Formula; Symmetry; Case; Method; Theoretical smallest direct gap [eV]; lab value
2H-ZnSe; -; +3% uniaxial strain along [1-100], other dimensions held; DFT-HSE06; 2.305; unstrained ZnSe (wurtzite, P63mc): band gap 2.83 eV (300 K)
ordered Ga0.2Al0.8P0.4As0.6; I-4m2; +1.5% uniaxial strain along [110], other dimensions held; HISS; 2.517; -
MgGeF6; Fm-3m; on the lattice of MgTiF6; RS-DDH+SOC; 11.76; -
TiSnO4; I-4m2; -; AM05; 2.654; -